Compound; Symmetry; Case; Theory; Result
isolated Na atom on free-standing monolayer 1H-MoS2 stretched biaxially by 4%, with two closest-spaced S vacancies on opposite faces; -; where the atom settles on the sheet; r2SCAN+rVV10; "Bader effective charge of Na, positive for electron loss 0.89 e; Hirshfeld moment on Na 0.01 Bohr magnetons; total magnetisation 1 Bohr magnetons; nearest-neighbour Na–S distance 3.07 Å; nearest-neighbour Na–Mo distance 3.28 Å"
Ta2N; P-31m; sodium substituting for tantalum; DFT-r2SCAN; "QTAIM atomic charge q(Na) 0.78 e; μ(Na) 0 Bohr magnetons; Ω_rel 1.1 Å3; shortest Na-N interatomic distance 2.22 Å"
ZrB2; P6/mmm; Na migration by the vacancy mechanism, on Zr's site, paired with a vacancy of Zr; DFT-r2SCAN; "Bader charge of Na in the lowest-energy configuration 0.79 e; Na magnetic moment in the lowest-energy configuration 0 Bohr magnetons; ground-state relaxation volume -2.8 Å3; nearest sodium-boron separation in the lowest-energy state 2.55 Å; nearest sodium-zirconium separation in the lowest-energy state 3.14 Å"
TaN; P-6m2; migration of the sodium interstitial; DFT-r2SCAN; "Bader charge of Na in the lowest-energy configuration 0.67 e; Na magnetic moment in the lowest-energy configuration 0 Bohr magnetons; ground-state relaxation volume 13.5 Å3; nearest sodium-nitrogen separation in the lowest-energy state 1.89 Å; nearest sodium-tantalum separation in the lowest-energy state 2.34 Å"
Ta4N3; I4/mmm; sodium substituting for tantalum, rocksalt superstructure with ordered vacancies, minimum over the inequivalent sites; DFT-r2SCAN; "QTAIM atomic charge q(Na) 0.81 e; μ(Na) 0 Bohr magnetons; Ω_rel 0.8 Å3; shortest Na-N interatomic distance 2.23 Å"
ZrSi2; Cmcm; migration of the sodium interstitial, c < a < b setting; DFT-r2SCAN; "QTAIM (Bader) net atomic charge of Na at the saddle point 0.69 e; Na magnetic moment at the saddle point 0 Bohr magnetons; relaxation volume at the saddle point 25.0 Å3; d_min(Na-Si) at the TS 2.39 Å; d_min(Na-Zr) at the TS 2.83 Å"
alpha-SnO; P4/nmm; Na on Sn's site next to interstitial H, charge 0, atom: Na with 4 O at 2.23 to 2.44 Å and 1 H at 2.34 Å, part of the defect; DFT-r2SCAN; ground-state q_Bader(Na) 0.86 e